Computed values

| compound | case | method | remark | WF of the uncoated surface [eV] |
|---|---|---|---|---|
| adsorbate-free Ir(111) surface | ordered monolayer of the carboxylic acid C7HF5O2 (R-COOH → RCOO* + ½ H2, R = pentafluorophenyl), 3.93 molecules per nm², 2 per cell | BEEF-vdW on rev-vdW-DF2 geometries | not checked against measurements | 5.71 |